Computed values

Q: What does DFT-r2SCAN give for a ZnMnS$_{2}$(110) slab (Pna2$_{1}$, #33)?
A: The E$_{vac}$ − E$_{VBM}$ is 6.13 eV.

Task: estimate the DFT-r2SCAN result for FeGeSi (Cmce, #64).
Answer: density ρ 6.55 g/cc, E$_{hull}$ (compound itself excluded from the hull) 183 meV/atom and cohesion energy 4.40 eV atom⁻¹

Task: estimate the r2SCAN+rVV10 result for the (110) surface of Ca5Sb2Te2 (Cmce) (remark: perhaps lowered by a distortion).
Answer: surface energy per unit area 0.73 J/m²

Q: What does r2SCAN, with independent particles give for LaAsO (I41/amd)?
A: The optical constant k of the film at 193 nm is 1.82, the thin-film refractive index (n) at λ = 193 nm is 1.91 and the film thickness required to reach an optical density of 3 at 193 nm is 58 nm.

Q: What does DFT-r2SCAN give for a Bi$_{2}$TiO$_{5}$(010) slab (Cmc2$_{1}$, #36)?
A: The surface energy per unit area is 0.67 J/m².

Task: estimate the DFT-HSE06 result for Mg$_{2}$InSbTe$_{2}$ (P6$_{3}$mc, #186).
Answer: calculated minimum direct band gap 1.42 eV

Task: estimate the DFT-r2SCAN result for LiPd$_{3}$H$_{4}$ (Pbam, #55).
Answer: shear modulus μ 23 GPa and elastic modulus 64 GPa

Task: estimate the strained cells' stresses (r2SCAN) result for Ag$_{2}$PdO$_{3}$ (C2/m, #12).
Answer: longitudinal elastic modulus (AMSET input) 144 GPa

Q: What does r2SCAN+rVV10 give for Sc$_{2}$GeSi (Amm2, #38)?
A: The density ρ is 4.30 g/cc, the E$_{hull}$ (compound itself excluded from the hull) is 8 meV/atom, the cohesion energy is 5.23 eV atom⁻¹ and the DOS(E$_{F}$) is 0.45 per eV per atom.

Q: What does HSEsol give for copper zinc titanium sulfide (Cu2ZnTiS4) (P-42m, No. 111)?
A: The calculated minimum direct band gap is 2.33 eV, the density ρ is 4.12 g/cc and the E$_{hull}$ (compound itself excluded from the hull) is 141 meV/atom.

Q: What does DFT-r2SCAN give for KCu$_{2}$Te$_{2}$ (I4/mmm, #139)?
A: The shear modulus μ is 14 GPa and the elastic modulus is 35 GPa.

Task: estimate the DFT-r2SCAN result for an Y$_{2}$Si$_{3}$O$_{3}$N$_{4}$ melilite(001) slab (remark: may be polar).
Answer: surface energy per unit area 3.15 J/m²

Task: estimate the r2SCAN+rVV10 result for WMoTe$_{2}$S$_{2}$ (Pmc2$_{1}$, #26) (temperature: 300).
Answer: phonon thermal conductivity along the c axis at room temperature from r2SCAN Boltzmann transport calculations 3.75 W/m-K

Task: estimate the DFT-r2SCAN result for KInSb$_{3}$P (P2$_{1}$/m, #11).
Answer: density ρ 4.61 g/cc, E$_{hull}$ (compound itself excluded from the hull) 53 meV/atom and cohesion energy 2.67 eV atom⁻¹

Q: What does r2SCAN+rVV10 give for Sr$_{2}$B$_{6}$O$_{11}$ (P2/c, #13)?
A: The static k value is 4.5.

Task: estimate the DFT-HSE06 result for BaCu$_{2}$O$_{4}$ (Fmmm, #69) (temperature: 300).
Answer: largest eigenvalue of the κ$_{l}$ tensor at room temperature (HSE06 + BTE) 34.71 W/m-K, isotropic average of κ$_{l}$ at room temperature in the absence of isotopic disorder (HSE06 Boltzmann transport calculation) 14.53 W/m-K, Γ$_{4ph}$/Γ$_{total}$ of heat-carrying modes (300 K, BTE, HSE06) 11.9 %, thermal-conductivity-weighted median phonon mean free path at room temperature from HSE06 BTE calculations 16.1 nm, BTE-calculated a-axis lattice thermal conductivity κ$_{L}$ at room temperature at the HSE06 level 4.64 W/m-K and bb component of the lattice thermal conductivity tensor at room temperature (BTE with HSE06 force constants) 34.71 W/m-K

Task: estimate the r2SCAN+rVV10 result for a Rb$_{2}$TlP$_{7}$(110) slab (P1, #1) (remark: may be polar).
Answer: surface energy per unit area 0.24 J/m²

Task: estimate the DFT-r2SCAN result for BaNb$_{7}$O$_{9}$ (P4/mmm, #123).
Answer: shear modulus μ 131 GPa and elastic modulus 328 GPa

Task: estimate the DFT-r2SCAN result for CrWO4 (C2/m).
Answer: energy by which FM order is favored over the best competing order -38 meV per magnetic atom

Task: estimate the DFT-r2SCAN result for the (211) surface of NaBaNb2O6 (Fm-3m).
Answer: work function φ 2.88 eV

Task: estimate the DFT-r2SCAN result for Ca$_{4}$LaO$_{5}$ (I4/m, #87).
Answer: shear modulus μ 73 GPa and elastic modulus 182 GPa

Task: estimate the r2SCAN+rVV10 result for an YBiZrO$_{5}$(11$\bar{2}$0) slab (R3m, #160).
Answer: surface energy per unit area 0.94 J/m²

As measured, NiSe (P63/mmc) has a density of 7.2 g/cm³ (hexagonal, 298 K). As measured, NiSe (phase not stated) has a cohesive energy of 728 kJ/mol (heats of formation).
Q: What does DFT-r2SCAN give for hexagonal nickel monoselenide?
A: The density ρ is 7.08 g/cc, the E$_{hull}$ (compound itself excluded from the hull) is -13 meV/atom and the cohesion energy is 3.94 eV atom⁻¹.

Experimentally, SiC (P63mc) has a density of 3.21 g/cm³ (4H). Experimentally, SiC (phase not stated) has a cohesive energy of 1230 kJ/mol, or 6.374 eV per atom (298 K, enthalpy of atomization at 25 C).
Q: What does DFT-r2SCAN give for 4H-carborundum (P6$_{3}$mc, #186)?
A: The density ρ is 3.22 g/cc, the E$_{hull}$ (compound itself excluded from the hull) is -299 meV/atom and the cohesion energy is 6.44 eV atom⁻¹.

Q: What does DFT-r2SCAN give for a NiHg(110) slab (Pm$\bar{3}$m, #221) (spin-restricted)?
A: The work function φ is 4.71 eV.

Q: What does DD-r2SCANH with spin-orbit coupling give for Hf$_{3}$CO$_{4}$ (Cmcm, #63)?
A: The offset of the lowest direct gap above the band gap computed with DD-r²SCANH is 0.30 eV.

Q: What does DFT-r2SCAN give for BiAuO$_{2}$ (P2$_{1}$/m, #11)?
A: The V/N is 17.5 Å³ per atom.

Task: estimate the DFT-PBEsol result for a ReRuAl(101) slab (P4mm, #99).
Answer: surface energy per unit area 3.02 J/m²

Task: estimate the DFT-r2SCAN result for yttrium monocarbide (YC) (I4$_{1}$/amd, #141).
Answer: density ρ 4.22 g/cc, cohesion energy 6.24 eV atom⁻¹ and DOS(E$_{F}$) 0.262 per eV per atom

Q: What does r2SCAN, of the electrons alone, at long wavelengths give for CuBe$_{3}$GaO$_{5}$ (R3m, #160)?
A: The optical anisotropy Δn is 0.244 and the optical refractive index is 2.067.

Task: estimate the DFT-r2SCAN result for TaSiP (P4/nmm, #129).
Answer: bulk modulus B$_{0}$ 185 GPa

Q: What does DFT-HSE06 give for aluminium antimonate (AlSbO$_{4}$) (I4$_{1}$md, #109)?
A: The calculated band gap is 3.46 eV.